First-principles data

Within RPBE//rev-vdW-DF2, the reaction H2O* → OH* + H* on Ru(0001) precovered with 1.3 PhEt per nm² (1.59 nm² cell, PhEt: ethylbenzene) (remark: any barrier to entering the layer is left out) is found to have an E_a,app (from the gas-phase reactant) of 0.63 eV. Within RPBE//rev-vdW-DF2, the reaction MoH2Cp2* → MoH2(Cp)* + (Cp)* on Mo(110) precovered with 1.1 (Cp) per nm² (1.75 nm² cell) (remark: the barrier may be far too high, as the path may not begin at the reactant's lowest pose) is found to have an E_a,app (from the gas-phase reactant) of -1.52 eV.